Simulation summary

Au3CrPd4 [I4/mmm, #139], spins alternating (101) planes by r2SCAN (remark: doubtful: it includes the strain energy of another functional's geometry) → energy relative to the ferromagnetic start 11.82 meV per Cr atom
CrF6Nb [P4/mmm, #123], no spin by LDA (remark: doubtful: it includes the strain energy of another functional's geometry) → energy relative to the ferromagnetic start 1189 meV per Cr atom
Hf3Cr2In3 [Immm], spins alternating (010) planes by HSE06 (remark: doubtful: it includes the strain energy of another functional's geometry) → energy relative to the ferromagnetic start -483.3 meV per Cr atom
Cr5Al2CN2 [R-3m], no spin by GAM (remark: doubtful: it includes the strain energy of another functional's geometry) → energy relative to the ferromagnetic start 248.7 meV per Cr atom
CrHf2N5Zr2 [Immm, #71], no spin by HSE06 (remark: doubtful: it includes the strain energy of another functional's geometry) → energy relative to the ferromagnetic start 1678 meV per Cr atom
Br2CrI [C2, #5], spins alternating (001) planes by LDA (remark: doubtful: it includes the strain energy of another functional's geometry) → energy relative to the ferromagnetic start 3.31 meV per Cr atom
CrO6Sr2Ta [P4/mbm, #127], no spin by WC (remark: doubtful: it includes the strain energy of another functional's geometry) → energy relative to the ferromagnetic start 731.8 meV per Cr atom
LaCrCl2F4 [I4/mmm], spins alternating (101) planes by PBE0 (remark: doubtful: it includes the strain energy of another functional's geometry) → energy relative to the ferromagnetic start -0.76 meV per Cr atom
ordered CrAl0.5In0.5Se3 [Cm, #8], no spin by r2SCAN (remark: doubtful: it includes the strain energy of another functional's geometry) → energy relative to the ferromagnetic start 2233 meV per Cr atom
CrCs2H6Li [P-3m1, #164], no spin by SOGGA → energy relative to the ferromagnetic start 1927 meV per Cr atom
Br2Cl2CrRb2 [I4/mmm, #139], spins alternating (101) planes by r2SCAN (remark: doubtful: it includes the strain energy of another functional's geometry) → energy relative to the ferromagnetic start 161.9 meV per Cr atom